DFT results

Compound	Functional	Remark	Result
homogeneous gas-phase silylation step TaCl5 + SiH4 → Ta(SiH3)Cl4 + HCl	CCSD(T)//ωB97X-D3(BJ)	not checked against measurements	reaction enthalpy at 298 K 118.3 kJ/mol
the gas-phase reaction cyclo[CH(CH3)CH2CH2CH2CH2CH2] → cyclo[CH(CH3)CH2CH2CH2CHCH] + H2	PBE0-D3(BJ)	not checked against measurements	reaction enthalpy at 298 K 134.5 kJ/mol; reaction entropy at 298 K and 1 bar 132 J/(mol K)
the gas-phase reaction BH2N(C(CH3)(NCH3))(CH3) → BHN(C(CH3)(NCH3))(CH3) + H	r²SCAN-D4//PBE0-D3(BJ)	not checked against measurements	reaction enthalpy at 298 K 343.3 kJ/mol
gas-phase reaction Al(EtCp)I2 → AlI2 + EtCp	PBE0-D3(BJ)	not checked against measurements	reaction enthalpy at 298 K 313.6 kJ/mol; reaction entropy at 298 K and 1 bar 198 J/(mol K)